First-principles data

When Ba₂CuAu [#194] is calculated with r2SCAN meta-GGA, the shear modulus is 7 GPa and the Young modulus is 19 GPa.
We ran r2SCAN meta-GGA on Be2GeO4 [I-4] and found that its shear modulus is 91 GPa and its Young modulus is 226 GPa.
We ran r2SCAN+D4 on germanium monosulfide (GeS) [#36] and found that its shear modulus is 15 GPa and its Young modulus is 39 GPa.
When Cs₂Si₂Te₂Se₃ [#198] is calculated with r2SCAN+rVV10, the shear modulus is 4 GPa and the Young modulus is 12 GPa.
When Bi₂CoMnO₆ [#15] is calculated with r2SCAN+U, the shear modulus is 64 GPa and the Young modulus is 165 GPa.
We ran r2SCAN meta-GGA on PaAu₂Sn [#139] and found that its shear modulus is 20 GPa and its Young modulus is 56 GPa.
When La₂SnH [#129] is calculated with DFT-LDA, the shear modulus is 27 GPa and the Young modulus is 70 GPa.
We ran r2SCAN meta-GGA on HfSbTe [#71] and found that its shear modulus is 54 GPa and its Young modulus is 132 GPa.
When SmMg₃Bi [#129] is calculated with DFT (PBEsol), the shear modulus is 17 GPa and the Young modulus is 45 GPa.
We ran r2SCAN+rVV10 on MgBe₃Te₄ [#215] and found that its shear modulus is 28 GPa and its Young modulus is 73 GPa.
When Pd₂CuZn₂Al [#123] is calculated with r2SCAN meta-GGA, the shear modulus is 47 GPa and the Young modulus is 127 GPa.
When MgHf₂CoNi₂Sb₃ [#8] is calculated with r2SCAN meta-GGA, the shear modulus is 78 GPa and the Young modulus is 195 GPa.
When FeIr5 [Cmmm] is calculated with r2SCAN meta-GGA, the shear modulus is 192 GPa and the Young modulus is 482 GPa.
We ran r2SCAN meta-GGA on SrMo₂O₇ [#15] and found that its shear modulus is 4 GPa and its Young modulus is 12 GPa.
We ran r2SCAN+U on Cs₂MoO₃ [#63] and found that its shear modulus is 22 GPa and its Young modulus is 57 GPa.
When ThAsTe₂ [#63] is calculated with r2SCAN+rVV10, the shear modulus is 29 GPa and the Young modulus is 74 GPa.
We ran r2SCAN+U on CuSnF₆ [#2] and found that its shear modulus is 19 GPa and its Young modulus is 47 GPa.
When MgTiV₂O₈ [#2] is calculated with r2SCAN+U, the shear modulus is 46 GPa and the Young modulus is 125 GPa.
We ran r2SCAN+U on K₂Cu₃(SeO₃)₄ [#12] and found that its shear modulus is 27 GPa and its Young modulus is 70 GPa.
When NaB₁₂ [#225] is calculated with r2SCAN meta-GGA, the shear modulus is 79 GPa and the Young modulus is 209 GPa.
We ran r2SCAN meta-GGA on Ba₄Bi₂Cd₂O₁₀(O₂) [#1] and found that its shear modulus is 38 GPa and its Young modulus is 100 GPa.
When In₂PbSnBi₂ [#187] is calculated with r2SCAN meta-GGA, the shear modulus is 19 GPa and the Young modulus is 50 GPa.
We ran r2SCAN meta-GGA on VPd₂ [#71] and found that its shear modulus is 78 GPa and its Young modulus is 203 GPa.
When Ta₄C₃N [#221] is calculated with r2SCAN meta-GGA, the shear modulus is 213 GPa and the Young modulus is 530 GPa.
When NaAlSi₃As₂ [#160] is calculated with r2SCAN meta-GGA, the shear modulus is 29 GPa and the Young modulus is 74 GPa.
When LiAuGe [#194] is calculated with DFT (PBEsol), the shear modulus is 25 GPa and the Young modulus is 67 GPa.
When Ba2Ta5Nb10O32 [P1] is calculated with r2SCAN meta-GGA, the shear modulus is 73 GPa and the Young modulus is 186 GPa.
We ran r2SCAN+rVV10 on K₂TlBi [#225] and found that its shear modulus is 12 GPa and its Young modulus is 30 GPa.
When Ba₆SnNb₄O₁₈ [#166] is calculated with r2SCAN meta-GGA, the shear modulus is 66 GPa and the Young modulus is 170 GPa.
We ran r2SCAN+U on AlV₃O₉ [#15] and found that its shear modulus is 35 GPa and its Young modulus is 85 GPa.
When Cd4Si2O7F2 [P21/c] is calculated with r2SCAN meta-GGA, the shear modulus is 38 GPa and the Young modulus is 102 GPa.
When CsAg₃Hg₂SnAs₄Te₂Se₁₀ [#5] is calculated with r2SCAN+rVV10, the shear modulus is 9 GPa and the Young modulus is 24 GPa.